{"formula": "CuAu-ordered GaSb0.5As0.5", "case": "(100)-oriented surface, terminated by GaAs over GaSb, from the bulk band edges", "xc": "HSE06", "ionization potential [eV]": 4.9}
{"formula": "rhombohedral CaSnF6", "sg": "R-3", "case": "tin-on-calcium antisite", "xc": "HSE06", "remark": "further charges may be stable", "transition level above valence band (+2/0) [eV]": 4.38, "transition level below conduction band (+2/0) [eV]": 3.77}
{"formula": "D022 tantalum trialuminide", "case": "neutral aluminum monovacancy, site 2b at 0 0 0.5, Al-rich", "xc": "r2SCAN", "unrelaxed formation energy [eV]": 2.23, "change of net moment [μB]": 0.0}
{"formula": "orthorhombic BaSnS3", "sg": "Pnma", "case": "tin-on-barium antisite, in the growth that favours it most", "xc": "r2SCAN+rVV10 with HSE06 band edges", "remark": "further charges may be stable", "formation energy with Fermi level in mid gap [eV]": 0.06}